Q: What does r2SCAN+D3(BJ) give for MgGaAlO4 [Imma, No. 74]?
A: The average volume per atom is 9.8 Å³/atom.

Q: What does PBEsol+D3(BJ) give for CdSb2 [Pna2_1, No. 33]?
A: The reciprocal of the direction-averaged inverse hole effective mass is 0.322 m_0.